Simulation summary

When an O atom (bonded to 1 In, 1 Ga and 2 Zn; 3.23 Å from the defect) at interstitial H (charge +1; as a hydroxyl; nearest metals Ga at 2.4 Å, Ga at 2.6 Å, In at 2.7 Å, In at 2.8 Å and In at 2.8 Å) in amorphous InGaZnO4 is calculated with r2SCAN (remark: not checked against measurements; a learned potential made the glass; without the cell's charged background, about 0.2 eV higher per unit of positive charge; with the core hole its sign may differ), the O 1s BE shift (initial state only) vs. mean O BE of the defect-free film is -0.07 eV and the initial-state O 1s core-level shift (CLS) from the same atom's binding energy in the pristine structure is 0.11 eV.

We ran ωB97M-V//ωB97X-D3(BJ) on the gas-phase protolysis Ru(dmpd)2 + HCl → Ru(dmpd)Cl + Hdmpd (Hdmpd: 2,4-dimethyl-1,3-pentadiene, dmpd: 2,4-dimethylpentadienyl) (remark: this method missed its lab check on activation energies) and found that its 298 K enthalpy of the transition structure for elementary step 2 of 2 on the singlet PES relative to infinitely separated reactants is 43.2 kJ/mol.

When an O atom (in H2O; bonded to 2 H, and to Rh of the surface) of reacted H2O2 (split into O (on Rh) and H2O (on Rh)) on Rh(111) (clean surface) (coverage 1.01 per nm²) is calculated with PBEsol ΔSCF on r2SCAN+rVV10 geometries (remark: not checked against measurements; other products may be lower), the O 1s BE shift from O bonded to H and O in H₂O₂ vapor, with the adsorbate-free surface's WF added is -2.67 eV.

We ran ωB97M-V//r2SCAN+rVV10 with a CCSD(T) cluster correction on the reaction H* + H* → H2(g) (recombinative desorption) at the two atoms of one dimer (Si-H and Si-H) on H-terminated Si₀.₅Ge₀.₅(001)-(2×1), pseudomorphically strained to Si (−2.0%) (2.36 nm² cell) (remark: not checked against measurements; one random arrangement of the alloy) and found that its overall reaction energy, products separated is 2.23 eV, its energy of reaction to the adsorbed products (desorption not included) is 2.18 eV and its E_des of the gaseous product is 0.06 eV.

When the reaction SiHCl3(g) → SiCl3* + H* (dissociative adsorption) at the two atoms of one dimer (bare Si and bare Si) on unpassivated, adsorbate-free Si(001) surface, 2×1 (2.36 nm² cell) is calculated with r2SCAN+rVV10 (remark: not checked against measurements), the binding energy before reaction (negative if bound) is -0.41 eV and the energy change on going from the separated reactants to the product is -2.48 eV.

We ran HSE06 on r2SCAN+rVV10 geometries on polar orthorhombic (Pca21) Hf0.5Zr0.5O2 with Mg on 3.12% of the cation sites and compensating vacancies on 1.56% of the O sites ((001) film at -3% biaxial strain, one quasi-random Zr16Hf15MgO63 cell) (remark: not checked against measurements) and found that its calculated band gap (counting any defect levels) is 5.32 eV.

When the first transition state in the aqueous cleavage of the Ge-H bond of Ge(OH)3-H by water (3 further explicit waters, in pure water, associative path; at this point: Ge-O forms and 2 H transfers) is calculated with ωB97M-V/SMD//B3LYP-D4, the bond order (Wiberg) of the Ge–H linkage to the departing fragment is 0.86, the IAO charge on the central Ge atom is 1.45 e, the intrinsic atomic orbital (IAO) charge of the departing hydrogen is -0.14 e and the Ge-O Wiberg bond order (forming bond) is 0.48.

When an Al atom (in C2H6Al; bonded to 2 C, and to F of the surface) of reacted AlMe3 (split into C2H6AlF (with F from the slab, with no bond to the surface) and CH3 (on Si)) on β-Si3N4(0001) with 6.0 F and 6.0 NH per nm² (coverage 0.67 per nm²) is calculated with r2SCAN ΔSCF on r2SCAN+rVV10 geometries (remark: not checked against measurements; other products may be lower), the Al 2p3/2 binding energy shift relative to Al bonded to 3 C in gas-phase trimethylaluminum is 0.42 eV, the initial-state part of the Al 2p3/2 shift (relative to Al bonded to 3 C in gaseous AlMe3) is 1.19 eV and the final-state (screening) part of the Al 2p3/2 shift (relative to Al bonded to 3 C in gaseous AlMe3) is -0.77 eV.

When a Ru atom (in C5H5Ru; bonded to 5 C, and to 3 O and Hf of the surface) of the adsorbed product of the step O-H* + RuCp2 → O-Ru(C5H5)* + CpH on OH-terminated m-HfO₂(1̄11) (terminal OH: 2.3 nm⁻², bridging OH: 2.3 nm⁻²) (coverage 0.76 per nm²) is calculated with r2SCAN ΔSCF on r2SCAN+rVV10 geometries (remark: not checked against measurements; the product may have lower forms; less sure for a transition metal in a compound), the core-level Ru 3d5/2 binding-energy shift (relative to Ru bonded to 10 C in gaseous RuCp2) is 0.18 eV, the initial-state part of the Ru 3d5/2 shift (relative to Ru bonded to 10 C in gaseous RuCp2) is 1.23 eV and the final-state (screening) part of the Ru 3d5/2 shift (relative to Ru bonded to 10 C in gaseous RuCp2) is -1.05 eV.

We ran r2SCAN + spin-orbit coupling on A15 Mo₃Ge (remark: not checked against measurements) and found that its Sharvin conductance per unit area through the (001) plane is 0.814 ×10¹⁵ S/m², its Sharvin conductance per unit area through the (110) plane is 0.771 ×10¹⁵ S/m², its Sharvin conductance per unit area through the (111) plane is 0.770 ×10¹⁵ S/m² and its average Sharvin conductance per unit area over all plane orientations is 0.785 ×10¹⁵ S/m².

When RhCl(CO) + HCl → RhHCl₂(CO) (gas phase, oxidative addition) is calculated with transition-state theory with Eckart tunneling on r2SCAN-D4//ωB97X-D3(BJ) (remark: the same calculation in ωB97M-V missed its lab check on rates; needs a change of spin, so may be far slower; may be far slower at low pressure; a path in another spin may be far faster), the base-10 logarithm of the bimolecular rate constant in cm³ molecule⁻¹ s⁻¹ for the triplet path at 100 °C in the high-pressure limit is -12.4, the base-10 logarithm of the bimolecular rate constant in cm³ molecule⁻¹ s⁻¹ for the triplet path at 200 °C in the high-pressure limit is -12.2, the base-10 logarithm of the bimolecular rate constant in cm³ molecule⁻¹ s⁻¹ for the triplet path at 300 °C in the high-pressure limit is -12.1 and the base-10 logarithm of the bimolecular rate constant in cm³ molecule⁻¹ s⁻¹ for the triplet path at 400 °C in the high-pressure limit is -11.9.

When the polar Pca2₁ phase of Hf₀.₅Zr₀.₅O₂ with 12.5 cat.% Fe and compensating vacancies on 3.12% of O sites (stress-free, one quasi-random Hf14Zr14Fe4O62 cell, uniform polarization reversal with oxygen crossing the cation planes, through Pbcm) is calculated with r2SCAN+rVV10 (remark: includes an atom's hop to another site; an electronic state is unsure), the average displacement of the anions with respect to the cations is 0.771 Å and the path-averaged effective charge of an anion is -2.02 e.